Calculated properties

| Crystal | Space group | System | Theory | Strain normal to the (110) plane [%] |
|---|---|---|---|---|
| In3 Ru1 | P4<sub>2</sub>/mnm | (110)-plane biaxial strain: +2% | r²SCAN | -1.278 |
| Br4 Cs1 Ge1 Rb1 | I4mm | (110)-plane biaxial strain: +1% | r²SCAN | -0.744 |
| Sc3CoIn2 | P4/mmm | +1.2% biaxial strain in the (110) plane | GGA-PBEsol | -0.889 |